DFT results

Formula & System & Method & Remark & Result \\
\hline
dissociation of adsorbed CHC into C2* and H* on Al-terminated Ni2Al3(10-11) & - & r²SCAN+rVV10//rev-vdW-DF2 & not checked against measurements & reaction energy (each species adsorbed separately) 0.42 eV \\
surface reaction PtF6* + H* ⟶ PtF5* + HF* on the Pt(111) slab & - & RPBE//rev-vdW-DF2 & this method puts whole depositions too far uphill & reaction energy (each species adsorbed separately) -0.73 eV \\
I loss from SiI3OCH3* to give SiI2OCH3* and I* on the Si-terminated (10-12) facet of NbSi2 already carrying 11.7 O adatoms per nm² & surface cell area 1.53 nm² & rev-vdW-DF2 & not checked against measurements; the surface itself rearranges; the layer rearranges into a lower form than its reference; the layer rearranges into a higher form than its reference, and a lower one may exist; the layer has a lower arrangement that the search missed; may include a further rebuilding of the surface & reaction energy (each species adsorbed separately) -1.32 eV \\
reaction AlH(Me-amd)* → Al(Me-amd)* + H* on Al/Cu-terminated θ-CuAl2(101) & Me-amd: N,N'-dimethylacetamidinate & rev-vdW-DF2 & this method puts whole depositions too far uphill & reaction energy (each species adsorbed separately) -0.17 eV \\
the reaction Co(CH3CH(CH3)NC(CH2)NCH(CH3)CH3)* → Co* + CH3CH(CH3)NC(CH2)NCH(CH3)CH3* on Co/Si-terminated CoSi2(110) & - & rev-vdW-DF2 & this method puts whole depositions too far uphill & reaction energy (each species adsorbed separately) -0.47 eV \\
the reaction SiH3* → SiH2* + H* on Si-terminated IrSi(011) (axes b < a < c) precovered with 15.3 Si per nm² & 1.57 nm² cell & optB88-vdW//rev-vdW-DF2 & not checked against measurements; the surface itself rearranges; the layer is metastable & reaction energy (each species adsorbed separately) -0.79 eV \\
the reaction Ir(CH2CHCHCH2)(Cp)* + H* → Ir(CH2CHCHCH2)* + CpH* on Ir(100) & - & rev-vdW-DF2 & this method puts whole depositions too far uphill & reaction energy (each species adsorbed separately) -3.72 eV \\
reaction Si(CH3)2(OC(CF3)(CHC(CF3)(O)))* → hfac* + Si(CH3)2* on Cu(111) & hfac: hexafluoroacetylacetonate & r²SCAN+rVV10//rev-vdW-DF2 & not checked against measurements & reaction energy (each species adsorbed separately) 0.77 eV \\
amorphous SiO2 with 4.1 OH per nm² & reaction O-H* + O-Ge(OH)3* → (O)2Ge(OH)2* + H2O (condensation; following O-H* + GeCl4 → O-GeCl3* + HCl and then O-GeCl3* + H2O → O-GeCl2(OH)* + HCl and then O-GeCl2(OH)* + H2O → O-GeCl(OH)2* + HCl and then O-GeCl(OH)2* + H2O → O-Ge(OH)3* + HCl; the grafted Ge is bonded to one O of the surface), 1.45 nm² cell & HSE06-D3(BJ)//r²SCAN+rVV10 & not checked against measurements; one patch of a glass that a learned potential made & reaction energy (to the separated products) 0.28 eV \\
the reaction Pt(CO)* → Pt* + CO* on Si-terminated PtSi(011) (axes b < a < c) precovered with 5.1 Cl per nm² & 1.58 nm² cell & r²SCAN+rVV10//rev-vdW-DF2 & this method puts whole depositions too far uphill; the surface itself rearranges & reaction energy (each species adsorbed separately) 1.43 eV \\
the reaction Ta(CH3O)2(NH2)* → Ta(CH3O)(NH2)* + CH3O* on N-terminated ε-TaN(10-11) & - & optB88-vdW//rev-vdW-DF2 & this method puts whole depositions too far uphill & reaction energy (each species adsorbed separately) -0.37 eV \\
bare a-Al2O3 & etch step *AlBr + HBr(g) → *AlBr-Br + H (on 1 Br) (HBr splitting its H-Br bond; once the site has reacted with 1 HBr), site Al initially bonded to O (1.71 Å), O (1.79 Å), O (1.82 Å) and Br (2.27 Å), 1.11 nm² cell & rev-vdW-DF2//r²SCAN+rVV10 & not checked against measurements; one patch of a glass that a learned potential made; other bonds change too; the product isn't quite the equation's & reaction energy (from the separated reactants to the product) -0.41 eV \\
dissociation of Al(N(CH3)2)2(Me-amd)* into Al(N(CH3)2)2* and Me-amd* on Al/Ru-terminated RuAl(110) & Me-amd: N,N'-dimethylacetamidinate & r²SCAN+rVV10//rev-vdW-DF2 & this method puts whole depositions too far uphill; the slab's lower magnetic state isn't used & reaction energy (each species adsorbed separately) -0.10 eV \\
elementary step CH3CH2I* → CH2CH2I* + H* on CO-covered Ru(0001) with 9.8 preadsorbed CO per nm² & surface cell area 1.02 nm² & rev-vdW-DF2 & not checked against measurements; an adsorbed state may be short-lived & reaction energy (each species adsorbed separately) 0.72 eV \\
reaction AlCpI2* → AlCpI* + I* on Al/Cu-terminated η2-CuAl(001) (axes b < c < a) & - & RPBE//rev-vdW-DF2 & this method puts whole depositions too far uphill; an adsorbate's ring lies on the surface, and has nearly left its metal; an adsorbate has partly split & reaction energy (each species adsorbed separately) -0.14 eV \\
reaction Rh(EtCp)* → Rh* + (EtCp)* on Rh(100) & - & rev-vdW-DF2 & this method puts whole depositions too far uphill & reaction energy (each species adsorbed separately) -0.30 eV \\
hydroxylated MgO(111) with 13.1 bridging OH per nm² & etch step *Mg + *OH + HF(g) + HF(g) → *Mg-F + HF(g) + H2O(g) (HF turning OH into H2O, with a second HF as the proton's relay), 0.91 nm² surface cell & HSE06-D3(BJ)//r²SCAN+rVV10 & not checked against measurements & reaction energy (from the separated reactants to the separated products, at the best site found) -0.88 eV \\
reaction of adsorbed MoF5 with adsorbed H to form adsorbed MoF4 and adsorbed HF on the Si-terminated (110) facet of Mo5Si3 & - & rev-vdW-DF2 & this method puts whole depositions too far uphill & reaction energy (each species adsorbed separately) 1.32 eV \\
cyclo[CH(SiCl3)CHCHCHCH](ads) → cyclo[CH(SiCl2)CHCHCHCH](ads) + Cl(ads) on Si/Ti-terminated TiSi2(131) (C54 structure, axes a < b < c) & - & optB88-vdW//rev-vdW-DF2 & not checked against measurements & reaction energy (each species adsorbed separately) -2.05 eV \\
clean Ge(001)-(2×1) & reaction InCl3(g) → InCl2* + Cl* (dissociative adsorption; the two halves go to neighbouring atoms of two dimers in one row) at whichever two nearby dimer atoms give the lowest path (bare Ge and bare Ge), 2.56 nm² surface cell & RPBE//r²SCAN+rVV10 & not checked against measurements; a state with two lone dangling bonds may have a lower, spin-polarized form; other bonds change too & reaction energy (from the separated reactants to the product) -1.50 eV \\
La2Si2O7 in non-crystalline form & reaction Si-O + NH3 → Si-NH2 + H-O of one molecule with one Si-O bond, one representative site: d(Si–O) = 1.61 Å, attacked Si neighbors 4 O, leaving O neighbors 1 Si + 2 La, ∠Si–O–X = 95°, 139° from this bond & rev-vdW-DF2 on r²SCAN+rVV10 geometries & the same calculation in r2SCAN+rVV10 missed its lab check on reaction energies; a learned potential made the glass; other bonds change too; the search is unsure in glasses with a metal; the attacked bond doesn't fully break & reaction energy (from the free gas and the empty glass, negative if favourable) 0.86 eV \\
hydrogen-passivated Si0.5Ge0.5(100)-2×1 surface with a single H bonded to every dimer atom & etch step (*Ge)(*Si)(*SiH)GeH + H(g) → (*Ge)(*Si)GeH2 + *SiH• (H• breaking the Ge-Si dimer bond, from the Ge side), at a site with one Ge that starts bonded to H at 1.54, Si at 2.40, Si at 2.46 and Ge at 2.44 Å, whose 2.46 Å bond breaks, 1.22 nm² cell & HSE06-D3(BJ)//r²SCAN+rVV10 & not checked against measurements; one random arrangement of the alloy & reaction energy (from the separated reactants to the product) -1.14 eV \\
Si(110), with one F on each top Si atom & etch step (*Si)(*SiF)2SiF + F(g) → Si-F-Si, with the radical bridging the two atoms whose bond has parted (F• breaking the Si-Si chain bond), 1.25 nm² cell & rev-vdW-DF2//r²SCAN+rVV10 & not checked against measurements; a structure isn't fully relaxed & reaction energy (from the separated reactants to the product) -3.04 eV \\
conversion of HfI4* and H* to HfI3* and HI* on the Si-terminated (210) facet of HfSi (unit cell with b < c < a) & - & rev-vdW-DF2 & this method puts whole depositions too far uphill & reaction energy (each species adsorbed separately) 1.35 eV \\